r²SCAN gives (NH4)2NaRh(NO2)6 (Fm-3) a mean electron mass of 8.90 electron masses. r2SCAN+rVV10 predicts that NH4CdPO4·H2O (Pnma) has a mean electron mass of 0.51 electron masses. r²SCAN gives monoclinic Cs2Ba2PuO6 (C2/m, no. 12) a mean electron mass of 26.00 electron masses. r2SCAN+rVV10 predicts that monoclinic RaPbI4 (C2/m, no. 12) has a mean electron mass of 0.51 electron masses. r²SCAN gives rhombohedral RbIO3 (rubidium iodate) (R3m, no. 160) a mean electron mass of 0.59 electron masses. r2SCAN+U gives rhombohedral CuFe(PO4)2 (R3, no. 146) a mean electron mass of 5.20 electron masses. r²SCAN gives hexagonal La3WO6Cl3 (P63/m, no. 176) a mean electron mass of 6.30 electron masses. r2SCAN+rVV10 predicts that monoclinic BiGaSe3 (P21/m, no. 11) has a mean electron mass of 0.28 electron masses.